r²SCAN predicts that tetragonal SrNi2Sn2 (P4/nmm) has a Ni 3d electron count per atom (filled states) of 9.0, a band center ε_3d − EF of occupied Ni states of -1.65 eV, a Sn 5s electron count per atom (filled states) of 1.5, a band center ε_5s − EF of occupied Sn states of -7.58 eV, a Sn 5p electron count per atom (filled states) of 3.2 and a band center ε_5p − EF of occupied Sn states of -2.78 eV.